Calculated properties

Crystal  Space group  Method  Remark  Shear sound speed (polycrystalline) [km/s]  θ_D from elastic constants [K]
Cd2SnSiAs4  I-4  PET-OMAD-S (machine-learned potential)  -  2.187  246.3
CuAuIn4 intermetallic  P4/mmm, #123  PET-OMAD-S (machine-learned potential)  -  1.537  184.0
Pd3PtAs8 (palladium platinum arsenide)  R-3, #148  PET-OMAD-S (machine-learned potential)  -  2.667  338.3
MgSnAs2 (magnesium tin arsenide)  Pna21, #33  PBEsol  -  2.170  239.6
Ba6SrCa2Zn3  Cmm2  PET-OMAD-S (machine-learned potential)  -  1.579  151.2
SrBa3AsSe2I  Pm, #6  B3LYP  -  2.017  196.2
SrYAgSeTe2  Cmcm  PBEsol  -  2.062  225.9
Pb5SnTe6 (lead tin telluride)  C2/m, #12  PBEsol  -  1.861  191.5
Au2Ag4NaRbS4  C2/m, #12  PBEsol  -  1.113  125.7
Ca2MnNi2  C2/m  PBEsol  -  2.773  347.2
Li3PTeSe3  Cm, #8  PBEsol  -  1.346  157.6
LiMg3Sc4Pt4 intermetallic  P-1, #2  PET-MAD-S 1.6 (machine-learned potential)  -  2.248  284.9
Cd2Zn2S3Se  Pm  PBEsol  -  2.173  257.0
ScLiGaAl intermetallic  Pmmm, #47  HSE06  -  3.744  476.3
BaSrZn2O4 (barium strontium zinc oxide)  Pmn21, #31  SevenNet-0+D3(BJ) (machine-learned potential)  -  2.687  363.6
Y3ZrTi2N6  C2/m  PET-OMAD-S (machine-learned potential)  -  4.838  697.9
AlB4P3As2  R3m, #160  GFN1-xTB (tight binding)  -  4.687  640.0
Zn4STe3  Cm  PBEsol  -  2.172  245.2
Zn2Sb2O7  C2/m, #12  PBEsol  -  2.248  309.4
Cd2SrWO6 (cadmium strontium tungsten oxide)  C2/m, #12  PBEsol  -  2.263  317.1
Co4Al3Si (cobalt aluminum silicide)  Im-3m, #229  HSE06  doubtful  4.236  626.5
Ba3MgO4 (barium magnesium oxide)  Pm-3m, #221  LDA  -  2.841  356.9
BaRa3F8 (barium radium fluoride)  Pm-3m, #221  PET-MAD-S 1.6+D3(BJ) (machine-learned potential)  -  1.926  230.3
InAlTe3 (indium aluminum telluride)  P21/m, #11  PBEsol  -  1.155  118.2
BaCdCu2O4 (barium cadmium copper oxide)  Cmmm, #65  PBEsol  -  2.329  310.4
ordered Ba0.2Sr0.8Te  C2/m, #12  r2SCAN  -  2.104  204.9
MgHg2Be3S6 (magnesium mercury beryllium sulfide)  Cm, #8  PBEsol  -  2.569  323.1
CdCuAgGeSe3S  P1, #1  PET-OMAD-S+D3(BJ) (machine-learned potential)  -  1.729  206.2
Rh6Cu3Sn2Si  Immm  PET-OMat-S (machine-learned potential)  -  2.524  348.1
Pb2Cd2SSe3  Pm  PBEsol  -  1.798  206.5
ScMoN3 (scandium molybdenum nitride)  Ama2, #40  PBEsol  -  3.598  511.7
InAl2P2As  P3m1  PBEsol  -  3.187  372.9